Within r²SCAN, an O atom (bonded to 3 In and 1 Zn; 2.79 Å from the defect) at interstitial H (charge -1; as H on metal; nearest metals In at 2.1 Å, In at 2.1 Å, Zn at 2.7 Å, Ga at 2.7 Å and In at 2.7 Å) in amorphous InGaZnO4 (remark: not checked against measurements; a learned potential made the glass; usually not the lowest form at this charge; without the cell's charged background, about 0.2 eV higher per unit of positive charge; with the core hole its sign may differ) is found to have an O 1s XPS binding energy shift (initial-state approximation) referenced to the mean of all O sites in the defect-free film of 0.17 eV and a ΔEB(O 1s, initial state) with respect to the same site in the defect-free cell of -0.16 eV.
an isolated pair of neutral Cd and Au atoms (lowest electronic state found, relative to the separate atoms) was studied in scalar-relativistic ωB97M-V (remark: not checked against measurements), where its interatomic potential energy U(r) at r = 1.5 Å equals 37.14 eV, its interatomic potential energy U(r) at r = 1.6 Å equals 23.79 eV, its interatomic potential energy U(r) at r = 1.8 Å equals 9.157 eV, its interatomic potential energy U(r) at r = 2 Å equals 2.882 eV, its interatomic potential energy U(r) at r = 2.2 Å equals 0.317 eV and its interatomic potential energy U(r) at r = 2.4 Å equals -0.606 eV.
platinum(III) bromide (PtBr3) [R-3, no. 148] was studied in RPBE//rev-vdW-DF2 (remark: on a k-mesh that can miss the band edges), where its calculated bandgap equals 0.94 eV.
Within DFT-LDA, wurtzite Al0.67Sc0.33N co-doped with Ca (2.08% of cation sites) and Ti (2.08% of cation sites) (stress-free, Al30Sc16TiCaN48 SQS supercell, one configuration) is found to have a c-axis longitudinal acoustic velocity with piezoelectric stiffening of 8.37 km s⁻¹.